DFT results

powellite (CaMoO$_4$), biaxially strained by -0.8% in the (100) plane / PBEsol (remark: doubtful) / hole effective mass (harmonic mean over directions): 2.058 m_0
C$_{14}$H$_{10}$Ga$_2$Cl$_4$O$_4$ (P$\bar{1}$) / vdW-DF3-opt2 (remark: doubtful) / hole effective mass (harmonic mean over directions): 4.951 m_0